Simulation summary

Compound  Space group  Theory  Result
Tl4US4  C2/m, no. 12  r2SCAN+rVV10  V/N 27.8 Å³/atom
Ta2RhCu  P4mm, no. 99  r2SCAN  V/N 15.4 Å³/atom
ScZr2Ru3  P-3m1  r2SCAN  absorption cross section per unit volume of a small sphere in water from 400 to 700 nm 11 μm²/μm³; absorption cross section per unit volume of a small sphere in water from 700 to 1350 nm 5.0 μm²/μm³
Ag2GaAl  C2/c, no. 15  r2SCAN  ρλ along the worst axis 12.5 ×10⁻¹⁶ Ω m²